DFT results

Task: estimate the optB86b-vdW on r²SCAN geometries result for Al replacing Mo (Al(Mo)) in orthorhombic molybdenum carbide (Mo₂C) (Pbcn) (chemical potentials bounded by the elemental phases or spontaneous vacancy formation, competing compounds not considered) (remark: not checked against measurements).
Answer: solution energy (Mo-rich, Al from bulk Al) 0.47 eV and solution energy (C-rich, Al from bulk Al) 0.19 eV

Q: What does DFT-r2SCAN give for W replacing Ti (W(Ti)) in orthorhombic titanium silicide (TiSi₂) (Fddd) (remark: not checked against measurements)?
A: The solution energy (against bulk W and bulk Ti) is 0.54 eV.

Q: What does r²SCAN on r²SCAN+rVV10 geometries give for one HF molecule in SiOCN glass (H atomic fraction 11%, model stoichiometry Si₄₀O₄₀N₁₈C₁₀H₁₄) (lowest-energy solute site in one amorphous cell, centred 1.83 Å from the nearest atom of the solute-free host, minimum solute–host separation r(H–N) = 1.45 Å) (remark: not checked against measurements; the glass is a bond-switching model; for the intact gas, which may also react with the glass)?
A: The solution energy (from the free gas, negative if bound) is -0.70 eV.

Task: estimate the DFT-r2SCAN result for Li replacing Co (Li(Co)) in cubic cobalt silicide (CoSi₂) (Fm-3m) (chemical potentials bounded by the elemental phases or spontaneous vacancy formation, competing compounds not considered) (remark: not checked against measurements).
Answer: solution energy (Co-rich, Li from bulk Li) 2.30 eV and solution energy (Si-rich, Li from bulk Li) 1.07 eV

Task: estimate the DFT-r2SCAN result for Ru replacing Nb (Ru(Nb)) in hexagonal niobium boride (NbB₂) (P6/mmm) (remark: not checked against measurements; the ideal crystal is unstable in this method).
Answer: solution energy (against bulk Ru and bulk Nb) 2.41 eV

Q: What does DFT-r2SCAN give for Ni at a substitutional site (Ni(Re)) in hexagonal Re (P6₃/mmc) (remark: not checked against measurements)?
A: The solution energy (against bulk Ni) is 0.02 eV.

Q: What does RPBE on r²SCAN geometries give for Ru replacing N (Ru(N)) in tetragonal titanium tantalum nitride (TiTaN₂) (I4₁/amd) (alloy with an ordered atomic arrangement) (remark: not checked against measurements)?
A: The solution energy (against bulk Ru and N2) is 6.24 eV.

Task: estimate the DFT-r2SCAN result for an extra In atom in amorphous Ti37Al27C36 (relaxed from the largest voids, mean over sites) (remark: not checked against measurements; a learned potential made the glass).
Answer: solution energy (against bulk In) 1.18 eV